Calculated properties

crystal  space group  case  theory  remark  result
MgTe (magnesium telluride)  -  (010) surface slab, about 14 Å thick, with Se for the outermost Te  hybrid DFT (HSE06)  -  ionisation energy 6.13 eV
BS2 (boron disulfide)  P21/c, monoclinic  Ge_B (site 2 of 2), 1 in 8  mBEEF  -  calculated widest gap in the density of states around E_F 1.856 eV; calculated E_LUMO − E_HOMO 0.078 eV
NbW2MoS8  Pmm2  -  DFT (PBEsol)  -  DOS within ~0.4 eV of E_F 0.292 states/eV per atom
Ba4Sr2AlGaO2  I4/mmm, tetragonal  -  HISS  doubtful: the cell and its end members may not have kept one structure  enthalpy of mixing ΔH_mix from the P4/mmm end members Ba2SrAlO and Ba2SrGaO 0.190 meV/atom
Ag4Cu2Al7In  Cm, monoclinic  far pair  PET-OMAD-S (machine-learned potential)  -  defect pairing energy (negative when pairing is favourable) -0.059 eV
rock-salt SnSe  Fm-3m  Cr substituting for Sn, 1 in 16  DFT (PBEsol)  -  calculated E_LUMO − E_HOMO 0.000 eV
In5AlAs3Sb3  Pm, monoclinic  neutral V_In (site 2 of 5), 24-atom cell  hybrid DFT (HSE06)  -  calculated widest gap in the density of states around E_F 0.281 eV; calculated E_LUMO − E_HOMO 0.000 eV
HfTiGe  I4/mmm, tetragonal  -  MACE-MPA-0 (machine-learned potential)  -  wavenumber of the lowest-lying optical phonon at the Brillouin zone centre (negative if imaginary) 86.40 cm-1
CsNaMgO2  C2/c  -  MACE-MPA-0 (machine-learned potential)  -  volume 17.5 Å³/atom
MgHgS2(0 1 0) slab  Pmc21, orthorhombic  14.0 Å film  HSEsol  -  calculated E_g 2.34 eV
Cs2NbCl4I2  I4/mmm, tetragonal  neutral V_I, 36-atom cell, from the pure elements  PET-MAD-S 1.6 (machine-learned potential)  -  formation enthalpy 2.13 eV
wolframite-type gallium orthotantalate  P2/c, monoclinic  Y_Ta, 1 in 4  PET-OMat-S (machine-learned potential)  -  ΔE_sub 3.46 eV
SnPb3F12  P4/mmm, tetragonal  -  hybrid DFT (HSE06)  -  volume 22.3 Å³/atom
MgSc2N  P63/mmc  (10-10) surface, 11.1 Å film  hybrid DFT (HSE06)  -  work function 3.01 eV
L12 TiPt3  -  Pd_Ti, 1 in 8  hybrid DFT (HSE06)  doubtful  DOS within ~0.4 eV of E_F 0.387 states/eV per atom
La2PdO2(1 0 0) slab  I4/mmm, tetragonal  5.9 Å film  DFT (r2SCAN)  -  surface energy 1.01 J/m^2
Hf2FePdSb2  I-42d, tetragonal  -  DFT (r2SCAN)  -  modulus of rigidity (Hill average) 71.72 GPa; Young's modulus (Voigt–Reuss–Hill average) 184.6 GPa; elastic stiffness c11 236.2 GPa; elastic stiffness c12 100.5 GPa; elastic stiffness c13 94.41 GPa; elastic stiffness c33 248.5 GPa
Ta8Pd  I4/mmm, tetragonal  -  DFT (PBEsol)  without LO-TO splitting  highest phonon wavenumber at q = 0 (without LO–TO splitting) 177 cm-1
CaAu7  Fm-3m, cubic  neutral Ca_Au (next to 10 Au and 2 Ca), 32-atom cell  optB88-vdW  -  DOS within ~0.4 eV of E_F 0.315 states/eV per atom
Li4Nb4SO7  Cm, monoclinic  -  SOGGA  doubtful: it includes the strain energy of another functional's geometry  enthalpy of mixing ΔH_mix from the P63/mmc end members LiNbO2 and LiNbS2 65.52 meV/atom
CdAs2 (cadmium diarsenide)  I4122, tetragonal  Ca_Cd, 1 in 16  DFT-LDA  doubtful: it includes the strain energy of another functional's geometry  ΔE_sub -1.90 eV
Heusler HfNi2Sn(1 1 0) slab  -  4.4 Å film  r²SCAN+rVV10  -  DOS within ~0.2 eV of E_F 0.727 states/eV per atom
TiPtSi2  Pmn21, orthorhombic  -  HISS+SOC  -  DOS within ~0.2 eV of E_F 0.265 states/eV per atom
MgNi2As  Cmcm, orthorhombic  -  DFT (r2SCAN)  -  formation energy -0.34 eV atom⁻¹